{"formula": "molybdenum monocarbide", "sg": "No. 187", "case": "interstitial Mg atom", "xc": "optB86b-vdW on r2SCAN geometries", "remark": "not checked against measurements", "Mg defect formation energy (reference: elemental bulk Mg) [eV]": 7.87}